Q: What does DFT-r2SCAN give for YAl3O6 in C2/c, #15?
A: The C11 is 304 GPa, the C12 is 112 GPa, the C13 is 112 GPa, the C22 is 275 GPa, the C23 is 103 GPa and the C33 is 313 GPa.

Q: What does DFT-r2SCAN give for LaMn2B6 in Immm?
A: The C11 is 421 GPa, the C12 is 95.6 GPa, the C13 is 58.5 GPa, the C22 is 336 GPa, the C23 is 99.2 GPa and the C33 is 477 GPa.